* added B atom in a-Ta<sub>2</sub>N, relaxed from the largest voids, mean over sites: PBEsol on r²SCAN geometries (remark: the same calculation in r2SCAN missed its lab check; a learned potential made the glass; some hops end in hardly any well; an estimate, as the glass settled further at some sites; single hops understate the barrier to diffusion) insertion energy at the transition state of the easiest hop, with respect to bulk B 0.77 eV
* added Y atom in a-TiN, relaxed from the largest voids, mean over sites: RPBE on r²SCAN geometries (remark: the same calculation in r2SCAN missed its lab check; a learned potential made the glass; an estimate, as the glass settled further at some sites; single hops understate the barrier to diffusion) insertion energy at the transition state of the easiest hop, with respect to bulk Y 1.81 eV
* added Sn atom in a-W<sub>36</sub>Si<sub>14</sub>N<sub>50</sub>, relaxed from the largest voids, mean over sites: PBEsol on r²SCAN geometries (remark: the same calculation in r2SCAN missed its lab check; a learned potential made the glass; an estimate, as the glass settled further at some sites; other atoms move most in some hops; some hops don't start from their lowest state; single hops understate the barrier to diffusion) insertion energy at the transition state of the easiest hop, with respect to bulk Sn 2.97 eV
* an extra Cu atom in amorphous TiN, relaxed from the largest voids, mean over sites: PBEsol on r²SCAN geometries (remark: the same calculation in r2SCAN missed its lab check; a learned potential made the glass; an estimate, as the glass settled further at some sites; single hops understate the barrier to diffusion) insertion energy at the transition state of the easiest hop, with respect to bulk Cu 2.28 eV